Calculated properties

Q: What does DFT-PBEsol give for a free-standing 2D crystal of germanium (Ge)?
A: The mean distance to the nearest neighbour is 2.332 Å, the height between the outermost atoms is 0.000 Å, the lattice constant a is 4.040 Å and the mean distance from the Ge site to its 3 nearest neighbours is 2.332 Å.

Q: What does DFT-PBE give for K2AuGaI6 [P4/mmm, tetragonal] (keeping the K2AuInI6 lattice)?
A: The mean distance to the nearest neighbour is 3.146 Å and the mean distance from the Ga site to its 6 nearest neighbours is 2.910 Å.

Q: What does DFT-PBE give for SnCO4 [I-4, tetragonal] (+2.4% (001) biaxial strain, out-of-plane dimension fixed)?
A: The mean distance to the nearest neighbour is 1.506 Å, the shortest distance from Sn to its first shell of neighbours is 2.005 Å and the longest distance from Sn to its first shell of neighbours is 2.005 Å.

Q: What does PBE+D3(BJ) give for trigonal Te [P3121] (+3.6% biaxial strain in the (0001) plane, other dimensions held)?
A: The mean distance to the nearest neighbour is 2.900 Å, the shortest distance from Te to its first shell of neighbours is 2.900 Å and the longest distance from Te to its first shell of neighbours is 2.900 Å.

Q: What does DFT-r2SCAN give for Sr2HfNbO6 [I4/m, tetragonal] (-2.25% (100) biaxial strain, out-of-plane dimension fixed)?
A: The mean distance to the nearest neighbour is 2.118 Å, the shortest distance from Hf to its first shell of neighbours is 2.021 Å and the longest distance from Hf to its first shell of neighbours is 2.048 Å.

Q: What does DFT-PBEsol give for TiHf2NbSi4 [Pmmm, orthorhombic] (+2.4% [010]/[001] shear strain)?
A: The mean distance to the nearest neighbour is 2.620 Å, the shortest distance from Ti to its first shell of neighbours is 2.578 Å and the longest distance from Ti to its first shell of neighbours is 2.578 Å.

Q: What does r2SCAN+rVV10 give for PbGe3Se4 [Pm, monoclinic] (+3% (001) biaxial strain, out-of-plane dimension fixed)?
A: The mean distance to the nearest neighbour is 2.597 Å, the shortest distance from Pb to its first shell of neighbours is 2.868 Å and the longest distance from Pb to its first shell of neighbours is 3.623 Å.

Q: What does DFT-PBE give for Ag3SbSe3 [R3c, rhombohedral] (keeping the Ag3AsSe3 lattice)?
A: The mean distance to the nearest neighbour is 2.568 Å and the mean distance from the Sb site to its 3 nearest neighbours is 2.652 Å.

Q: What does DFT-PBE give for CuAlO2 [R3m] (on the lattice of CuGaO2)?
A: The mean distance to the nearest neighbour is 1.868 Å and the mean distance from the Al site to its 4 nearest neighbours is 1.907 Å.

Task: estimate the DFT-PBEsol result for Hf2ZrNb2N5 [Immm] (+2.25% biaxial strain in the (001) plane, other dimensions held).
Answer: mean distance to the nearest neighbour 2.242 Å, shortest distance from N to its first shell of neighbours 2.217 Å and longest distance from N to its first shell of neighbours 2.277 Å

Q: What does DFT-PBEsol give for HfCrN2 [P3m1, trigonal] (keeping the HfWN2 lattice)?
A: The mean distance to the nearest neighbour is 2.001 Å and the mean distance from the Cr site to its 4 nearest neighbours is 1.996 Å.

Q: What does DFT-PBEsol give for ordered InP0.5Sb0.5 [P-4m2, tetragonal] (+2.4% [100]/[001] shear strain)?
A: The mean distance to the nearest neighbour is 2.637 Å, the shortest distance from P to its first shell of neighbours is 2.592 Å and the longest distance from P to its first shell of neighbours is 2.604 Å.

Task: estimate the DFT-PBE result for Nb3MoSi8 [P2/m] (on the lattice of W3MoSi8).
Answer: mean distance to the nearest neighbour 2.613 Å and mean distance from the Nb site to its 10 nearest neighbours 2.637 Å

Task: estimate the DFT-PBEsol result for MgZn3O4 [Amm2] (-3.6% biaxial strain in the (010) plane, other dimensions held).
Answer: mean distance to the nearest neighbour 1.894 Å, shortest distance from Mg to its first shell of neighbours 1.881 Å and longest distance from Mg to its first shell of neighbours 1.943 Å

Task: estimate the DFT-PBE result for sodium fluoride (NaF) [Fm-3m, cubic] (keeping the AgF lattice).
Answer: mean distance to the nearest neighbour 2.505 Å and mean distance from the Na site to its 6 nearest neighbours 2.505 Å

Q: What does DFT-PBEsol give for half-Heusler NiTiSb (keeping the NiMnSb lattice)?
A: The mean distance to the nearest neighbour is 2.519 Å and the mean distance from the Ti site to its 4 nearest neighbours is 2.519 Å.